1. 1T-HfS2 (space group P-3m1): r2SCAN+rVV10 B0 39 GPa; vs expt.: bulk modulus = 31.9 GPa
2. Cs2Li3WAs3Se (space group Pc), (1 0 -2) face: r2SCAN surface formation energy 0.4 J/m^2